Ni6PdFe (space group P4/mmm, no. 123), biaxially strained by +4.5% in the (001) plane, cell otherwise fixed; PET-OMat-S (machine-learned potential); strain energy Es: 52.27 meV per atom; average in-plane stress (tensile positive): 14.53 GPa